DFT results

crystal	space group	theory	remark	orientationally averaged effective hole mass (harmonic average) [m_0]
CsBiSTe	R3m	sX-LDA	doubtful	0.646